When Ag on the Si site at the (110) twin boundary in MnP-type NiSi (Γ = 1/0.68 atoms/nm²) is calculated with r2SCAN (remark: not checked against measurements), the solute segregation energy to the energetically preferred site from a substitutional site in bulk NiSi (negative if bound) is -0.52 eV.